DFT results

Calculations on the reaction Al(CF3COO)2* + CF3COOH(g) → Al(CF3COO)3* + H* (on O) at a top Al atom (originally bonded to 3 O) on adsorbate-free amorphous Al2O3 (cell area 1.11 nm²) with rev-vdW-DF2//r2SCAN+rVV10 (remark: not checked against measurements; crowded by its periodic images; one patch of a glass that a learned potential made) yield an energy of reaction for ligand uptake of -1.51 eV.